DFT results

[DFT-LDA] tetragonal P42/nmc HfO2 with Sn substituting 25% of the cations, σ = 0, single SQS configuration, Hf24Sn8O64 (remark: the same calculation in r2SCAN+rVV10 missed its lab check; the tetragonal cell is distorted, and is tetragonal only on average): total energy difference with respect to the polar Pca2_1 polymorph = 40.4 meV per formula unit
[DFT (PBEsol)] Ce:HfO2, tetragonal P42/nmc, 12.5% cation-site substitution, dopants ordered into adjacent cation planes in turn perpendicular to the polar-phase c axis, Hf28Ce4O64 supercell, cell shape and volume relaxed to zero stress (remark: the same calculation in r2SCAN+rVV10 missed its lab check; the tetragonal cell is distorted, and is tetragonal only on average): total energy difference with respect to the polar Pca2_1 polymorph = 30.6 meV per formula unit
[r2SCAN+rVV10] Dy-substituted m-phase ZrO2 (P21/c) with a Dy cation fraction of 18.8% and a compensating O-vacancy fraction of 4.69%, σ = 0, single SQS configuration, Zr26Dy6O61 (remark: not checked against measurements; the polar phase is strongly distorted; a more distorted form of the stress-free polar phase is lower): total energy difference with respect to the polar Pca2_1 polymorph = -6.9 meV per formula unit
[DFT-LDA] gallium and tantalum co-doped Hf0.5Zr0.5O2, monoclinic P21/c polymorph, 6.25% and 6.25% of cation sites respectively, σ = 0, single SQS configuration, Hf14Zr14Ga2Ta2O64 (remark: not checked against measurements): total energy difference with respect to the polar Pca2_1 polymorph = -41.0 meV per formula unit